Simulation summary

## ferroelectric orthorhombic zirconia, Pt on the Zr site
r2SCAN with HSE06 band edges results
remark: a charge may not be stable
zero-phonon line (ZPL) for hole capture at q = -1: 2.85 eV
E_rel (h⁺ capture at q = -1): 1.35 eV
mean phonon energy ħω for hole capture at q = -1: 43 meV
lower limit of the Huang-Rhys parameter for hole capture at q = -1: 31.1
crossing-point barrier for nonradiative multiphonon hole capture by the center in charge state -1: 0.42 eV
spectral width of the emission at T = 300 K (h⁺ capture, initial q = -1): 0.69 eV